[rev-vdW-DF2//r2SCAN+rVV10] CF2 adsorbed on Si(100)-(2×1) with one OH and one H per dimer, all OH on the same side of the row, coverage 0.85 per nm², reacted: CHF2 (with H from the surface, on O) (remark: not checked against measurements; other products may be lower): reactive adsorption energy from the gas (negative if exothermic) = -2.68 eV